formula  space group  system  method  result
trigonal Ti14Ba3N21  P3  -  r2SCAN  magnetic moment 0.00 Bohr magnetons per atom
D022 Pt3Ta  I4/mmm  (112) slab, slab: large  BEEF-vdW, on RPBE's structures  C adsorption energy (BEEF-vdW) 2.43 eV; O adsorption energy (BEEF-vdW) -1.04 eV; BEEF-vdW adsorption energy difference (C minus O) 3.47 eV